Computed values

At the DFT-PBEsol level, the (110) surface of Ag2PbBr4 in C2/m (4.2 Å film) shows an ionization energy of 6.31 eV.